Calculated properties

We ran BLYP on the alpha-Ga2O3(0001) surface (space group R-3c) (thickness t = 4.5 Å) (remark: doubtful: it includes the strain energy of another functional's geometry) and found that its γ_surf is 0.95 J/m2.
We ran PET-OMAD-S (machine-learned potential) on the ordered In0.5Al0.5As0.5Sb0.5(11-20) surface (space group R3m) (thickness t = 7.8 Å) and found that its γ_surf is 0.38 J/m2.
We ran DFT (PBEsol) on the SnRh(001) surface (space group P2_13) (thickness t = 5.1 Å) and found that its γ_surf is 1.20 J/m2.
When the ordered CsBr0.5I0.5(110) surface (space group P4/mmm) (thickness t = 15.5 Å) is calculated with MACE-MPA-0 (machine-learned potential), the γ_surf is 0.15 J/m2.
We ran revPBE on the (100) surface plane of cuprostibite (Cu2Sb) (thickness t = 4.0 Å) (remark: doubtful: it includes the strain energy of another functional's geometry) and found that its γ_surf is 0.53 J/m2.
We ran r2SCAN meta-GGA on the marcasite FeTe2(001) surface (space group Pnnm) (thickness t = 9.7 Å) (remark: doubtful) and found that its γ_surf is 1.03 J/m2.
When the (010) surface of RbInBr4 (space group P21/c) (3.6 Å film) is calculated with r2SCAN meta-GGA (remark: doubtful: it includes the strain energy of another functional's geometry), the γ_surf is 0.18 J/m2.
When the Cu3Pt2(10-11) surface (space group R-3m) (thickness t = 6.9 Å) is calculated with PET-MAD-S 1.6 (machine-learned potential), the γ_surf is 1.95 J/m2.
When the ordered Sn0.5Si0.5O2(110) surface (space group I4_1/amd) (thickness t = 7.0 Å) is calculated with PET-OMAD-S (machine-learned potential), the γ_surf is 1.19 J/m2.
When the (11-20) surface of AlNbN2 (space group R-3m) (8.6 Å film) is calculated with DFT-LDA, the γ_surf is 3.09 J/m2.
When the MoW2Si6(001) surface (space group C222) (thickness t = 6.6 Å) is calculated with vdW-DF (remark: doubtful: it includes the strain energy of another functional's geometry), the γ_surf is 1.92 J/m2.
When the Ru3Cu(111) surface (space group Pm-3m) (thickness t = 6.5 Å) is calculated with DFT (PBEsol), the γ_surf is 2.11 J/m2.